a tetragonal YNi2Al2(100) slab (I4/mmm, tetragonal) (thickness t = 5.9 Å) was studied in DFT (LDA), where its work function equals 4.18 eV.
Within DFT-HSE06, a neutral Sn vacancy in In3Sn (P4/mmm) (32-atom cell) (remark: doubtful) is found to have a density of states within about 0.4 eV of the Fermi level of 0.433 states/eV per atom.
La2Ru2CGe2 (C2/m) was studied in r²SCAN+SOC, where its density of states within about 0.4 eV of the Fermi level equals 0.479 states/eV per atom.
Neutral Mo on the Zr site (Mo_Zr) (12-fold site) in tetragonal Zr4MoIn3 (P4/mmm, tetragonal) (32 atoms per supercell) was studied in OFR2, where its density of states within about 0.4 eV of the Fermi level equals 0.677 states/eV per atom.